Simulation summary

WAl5 [P6_322]
functional: r2SCAN
formation energy per atom: -0.2 eV atom⁻¹

ordered ZnSe0.25S0.75 [R3m]
functional: r2SCAN+rVV10
density: 4.51 g/cm³
formation energy with respect to competing phases: 9 meV/atom
cohesive energy: 3.26 eV atom⁻¹

CuV2(PO4)3 [R-3c]
functional: r2SCAN+U
frequency of the highest optical mode at q = 0 neglecting LO–TO splitting: 1180 1/cm
fraction of the total IR intensity in the strongest line: 29 %
maximum IR mode intensity: 10534 km/mol per formula unit
total IR intensity per unit volume: 166.92 km/mol per Å³
wavenumber of the most intense infrared absorption band: 971 1/cm

BaBi2 [Cmcm]
functional: r2SCAN+rVV10
formation energy per atom: -0.8 eV atom⁻¹